DFT results

crystal & symmetry & case & method & result \\
\hline
Na2NiO2 & Immm & - & r²SCAN & a 2.832 Å; cell parameter along the b axis 4.533 Å; unit cell dimension c 9.440 Å; mass per unit volume 3.745 g/cm³; average nearest-neighbour interatomic distance 2.047 Å; distance from sodium to the closest atom in its first coordination shell 2.292 Å \\
WMo3S2Te6 & Imm2 & +1.5% biaxial strain in the (010) plane & HSE & calculated Eg 0.7 eV \\